When a cubic NiS(331) slab [Fm-3m, cubic] (treated as non-magnetic) is calculated with DFT (r2SCAN), the E_surf is 0.55 J/m^2.
We ran r2SCAN+D4 on a triclinic SiB2C4SOClF27(1-21) slab [P1, triclinic] and found that its E_surf is 0.06 J/m^2.
We ran DFT (PBEsol) on a tetragonal SrLiO(001) slab [P4/nmm, tetragonal] and found that its E_surf is 0.54 J/m^2.
When a triclinic B2NOF7(121) slab [P1, triclinic] is calculated with r2SCAN+rVV10, the E_surf is 0.21 J/m^2.
When an orthorhombic Cr2ZnN3(001) slab [Immm, orthorhombic] is calculated with DFT (r2SCAN), the E_surf is 1.13 J/m^2.
When the (211) surface of NaInPb2 [P4/mmm] is calculated with DFT (r2SCAN), the E_surf is 0.38 J/m^2.
When the (100) surface of HgGa2SiP4 [I-42m] is calculated with DFT (r2SCAN), the E_surf is 0.93 J/m^2.
We ran DFT (r2SCAN) on a tetragonal MgLa2C4(111) slab [P4/mbm, tetragonal] and found that its E_surf is 1.14 J/m^2.
When an orthorhombic BeCr2SiB2(111) slab [Amm2, orthorhombic] (treated as non-magnetic) is calculated with DFT (r2SCAN), the E_surf is 2.50 J/m^2.
When a monoclinic Mo4Y2O15(111) slab [P21/c, monoclinic] is calculated with DFT (r2SCAN), the E_surf is 0.53 J/m^2.
We ran r2SCAN+rVV10 on a monoclinic Ga2TlKTe3(001) slab [P2/m, monoclinic] (remark: may be polar) and found that its E_surf is 0.66 J/m^2.
When a hexagonal GaLuO3(10-11) slab [P63/mmc, hexagonal] is calculated with DFT (r2SCAN), the E_surf is 1.35 J/m^2.
We ran DFT (r2SCAN) on a tetragonal PbNi2Dy2Sb(100) slab [P-4m2, tetragonal] (treated as non-magnetic) and found that its E_surf is 1.26 J/m^2.
We ran r2SCAN+rVV10 on a monoclinic Zn5Cd3Br16(121) slab [C2, monoclinic] and found that its E_surf is 0.24 J/m^2.
We ran DFT (r2SCAN) on a trigonal Ta2N(11-22) slab [P-31m, trigonal] and found that its E_surf is 2.98 J/m^2.
When an orthorhombic Be2ZnO3(132) slab [Imm2, orthorhombic] is calculated with DFT (r2SCAN), the E_surf is 1.34 J/m^2.
When a gamma-Nb4N3(100) slab [I4/mmm, tetragonal] is calculated with DFT (r2SCAN), the E_surf is 1.76 J/m^2.
When the (110) surface of ThAu2Sn [Fm-3m] is calculated with DFT (r2SCAN), the E_surf is 0.92 J/m^2.
When the (111) surface of Bi2FeGaO6 [P1] is calculated with r2SCAN+U (remark: may be polar), the E_surf is 0.92 J/m^2.
We ran r2SCAN+rVV10 on an orthorhombic Tl2SiTe4(101) slab [Pnma, orthorhombic] and found that its E_surf is 0.28 J/m^2.
We ran r2SCAN+rVV10 on the (111) surface of SiB4As3 [P-43m] and found that its E_surf is 1.82 J/m^2.
When the (10-10) surface of BaBe3O4 [P-62c] is calculated with DFT (r2SCAN), the E_surf is 1.19 J/m^2.
When the (10-11) surface of TaBe3 [R-3m] is calculated with DFT (r2SCAN), the E_surf is 2.99 J/m^2.
When the (110) surface of Ca2Te7O16 [C2] is calculated with DFT (r2SCAN), the E_surf is 0.35 J/m^2.
When a monoclinic Pt3Ir2P10(100) slab [Pc, monoclinic] is calculated with DFT (r2SCAN) (remark: may be polar), the E_surf is 1.46 J/m^2.
We ran DFT (r2SCAN) on a cubic UB12(331) slab [Fm-3m, cubic] and found that its E_surf is 3.35 J/m^2.
We ran r2SCAN+rVV10 on the (001) surface of V7SbO20 [P1] (remark: may be polar) and found that its E_surf is 1.00 J/m^2.
We ran DFT (r2SCAN) on a monoclinic Mg3BaGeN4(100) slab [Cm, monoclinic] (remark: may be polar) and found that its E_surf is 1.10 J/m^2.
We ran DFT (r2SCAN) on a tetragonal MoBa3N4(112) slab [P-421c, tetragonal] (remark: perhaps lowered by a distortion) and found that its E_surf is 0.58 J/m^2.
When a cubic BiTeI(331) slab [F-43m, cubic] is calculated with r2SCAN+rVV10, the E_surf is 0.27 J/m^2.
When a rhombohedral TiAl2CaN4(01-12) slab [R-3m, rhombohedral] is calculated with DFT (r2SCAN), the E_surf is 1.11 J/m^2.
We ran DFT (r2SCAN) on a tetragonal AuPt2HfLi2(111) slab [P4/mmm, tetragonal] and found that its E_surf is 1.35 J/m^2.